MgZnO2 (Pmc21) with Mo on 12.5% of the Mg sites (2.6×10²¹ cm⁻³), ordered alloy, periodic array of neutral dopants, at the undoped r2SCAN lattice, site symmetry 1, no spin-orbit coupling; HSE06 on r2SCAN geometries (remark: not checked against measurements; the host is distorted throughout the cell; another form is close in energy, and other methods may prefer it); calculated mean energy of the minority-spin impurity band in the gap (above the valence band edge): 2.89 eV; calculated bottom of the minority-spin impurity band in the gap (above the valence band edge): 2.46 eV; calculated top of the minority-spin impurity band in the gap (above the valence band edge): 3.02 eV; filling of the minority-spin impurity band in the gap: 100 %; share on Mo of the minority-spin impurity band in the gap: 28 %; share on Mo's neighbors of the minority-spin impurity band in the gap: 16 %
4H-SiC (P63mc) with Mg on 1.56% of the Si sites (7.6×10²⁰ cm⁻³), periodic array of neutral dopants, site beside 4 C (quasi-cubic), at the undoped r2SCAN lattice, site symmetry 3m, no spin-orbit coupling; LAK on r2SCAN geometries (remark: not checked against measurements; another form is close in energy, and other methods may prefer it; the valence band edge is ill-defined); calculated mean energy of the minority-spin impurity band in the gap (above the valence band edge): 0.31 eV; calculated bottom of the minority-spin impurity band in the gap (above the valence band edge): 0.05 eV; calculated top of the minority-spin impurity band in the gap (above the valence band edge): 0.54 eV; filling of the minority-spin impurity band in the gap: 33 %; share on Mg of the minority-spin impurity band in the gap: 5 %; share on Mg's neighbors of the minority-spin impurity band in the gap: 44 %
InGaZnO4 (R3m) containing 1.4×10²¹ cm⁻³ of Pb_In defects (11.1% of In sites), crystal with separate Ga and Zn layers, neutral dopants in a periodic supercell, undoped r2SCAN lattice parameters, without SOC; TASK on r2SCAN geometries (remark: not checked against measurements); calculated mean energy of the minority-spin impurity band in the gap (above the valence band edge): 2.15 eV; calculated bottom of the minority-spin impurity band in the gap (above the valence band edge): 1.79 eV; calculated top of the minority-spin impurity band in the gap (above the valence band edge): 2.23 eV; filling of the minority-spin impurity band in the gap: 0.0 %; share on Pb of the minority-spin impurity band in the gap: 36 %; share on Pb's neighbors of the minority-spin impurity band in the gap: 50 %